Computed values

YCoRuGe2 in I-4m2, no. 119; HSE06; near-Fermi-level density of states (DOS, window half-width ≈ 0.2 eV): 0.318 states/eV per atom
Ca2Pd6Sn(0001) in P-3m1, no. 164, 6.0 Å thick; WC; near-Fermi-level density of states (DOS, window half-width ≈ 0.2 eV): 0.276 states/eV per atom
CoCu2(111) in Fm-3m, no. 225, 9.4 Å thick; PBEsol; near-Fermi-level density of states (DOS, window half-width ≈ 0.2 eV): 1.617 states/eV per atom; spin polarization around the Fermi energy: -74.21 %; maximum local spin moment: 1.574 μ_B
Ir2Zn2B in P4/mbm, no. 127; HSE06; near-Fermi-level density of states (DOS, window half-width ≈ 0.2 eV): 0.310 states/eV per atom
Mg3PdIn in C2/m; LDA; near-Fermi-level density of states (DOS, window half-width ≈ 0.2 eV): 0.291 states/eV per atom
MgZr4Rh5 in P4/mmm, (110) surface, 9.2 Å film; HSE06; near-Fermi-level density of states (DOS, window half-width ≈ 0.2 eV): 0.438 states/eV per atom
Zr2In(10-10) in P63/mmc, no. 194, 8.7 Å thick; HSE06; near-Fermi-level density of states (DOS, window half-width ≈ 0.2 eV): 1.101 states/eV per atom
LaPtGe2 in Cmcm, no. 63; r²SCAN+SOC; near-Fermi-level density of states (DOS, window half-width ≈ 0.2 eV): 0.347 states/eV per atom
PtCu4 in I4/mmm, (110) surface, 7.7 Å film; r²SCAN; near-Fermi-level density of states (DOS, window half-width ≈ 0.2 eV): 0.371 states/eV per atom
Pd4Cu3Sn2 in C2/m, no. 12; HSE06; near-Fermi-level density of states (DOS, window half-width ≈ 0.2 eV): 0.229 states/eV per atom
La2ZnSi(010) in P21/m, no. 11, 10.3 Å thick; PBEsol; near-Fermi-level density of states (DOS, window half-width ≈ 0.2 eV): 0.987 states/eV per atom
Co3CuAl4 in P4/mmm, (110) surface, 10.0 Å film; BEEF-vdW; near-Fermi-level density of states (DOS, window half-width ≈ 0.2 eV): 0.607 states/eV per atom
Y2PdAs2 in P63mc, (10-10) surface, 14.7 Å film; PBEsol; near-Fermi-level density of states (DOS, window half-width ≈ 0.2 eV): 0.443 states/eV per atom
Ta5WRu4 in P4/mmm, no. 123; PBEsol; near-Fermi-level density of states (DOS, window half-width ≈ 0.2 eV): 1.006 states/eV per atom
MgIrAgIn(110) in F-43m, no. 216, 4.6 Å thick; v2-sregTM; near-Fermi-level density of states (DOS, window half-width ≈ 0.2 eV): 0.538 states/eV per atom
Nb2Al3(100) in C2/m, no. 12, 10.4 Å thick; v2-sregTM; near-Fermi-level density of states (DOS, window half-width ≈ 0.2 eV): 0.512 states/eV per atom
Co4Ga3Al(110) in P4/mmm, no. 123, 4.0 Å thick; HISS; near-Fermi-level density of states (DOS, window half-width ≈ 0.2 eV): 0.238 states/eV per atom; spin polarization around the Fermi energy: 29.00 %; maximum local spin moment: 1.763 μ_B
Ca3Mg4La in P4/mmm, (110) surface, 13.8 Å film; MS0 (remark: doubtful); near-Fermi-level density of states (DOS, window half-width ≈ 0.2 eV): 0.933 states/eV per atom
TaRh2Al(100) in I4/mmm, no. 139, 6.1 Å thick; HSE06; near-Fermi-level density of states (DOS, window half-width ≈ 0.2 eV): 0.508 states/eV per atom
FeIr2Pt(100) in I-4m2, no. 119, 7.6 Å thick; HISS; near-Fermi-level density of states (DOS, window half-width ≈ 0.2 eV): 0.387 states/eV per atom; spin polarization around the Fermi energy: -23.63 %; maximum local spin moment: 3.708 μ_B
VAu in P21/m, (010) surface, 5.5 Å film; HSE06; near-Fermi-level density of states (DOS, window half-width ≈ 0.2 eV): 0.542 states/eV per atom
BaCoO3 in Cmcm, (100) surface, 8.5 Å film; r²SCAN+rVV10; near-Fermi-level density of states (DOS, window half-width ≈ 0.2 eV): 0.179 states/eV per atom; spin polarization around the Fermi energy: 47.38 %; maximum local spin moment: 1.966 μ_B
Hf2IrPd, (001)-oriented film, thickness: approx. 9 Å, indexing: ordered cell; HSE06; near-Fermi-level density of states (DOS, window half-width ≈ 0.2 eV): 0.532 states/eV per atom
RhPt5, (100) film, about 10 Å thick; TM; near-Fermi-level density of states (DOS, window half-width ≈ 0.2 eV): 1.778 states/eV per atom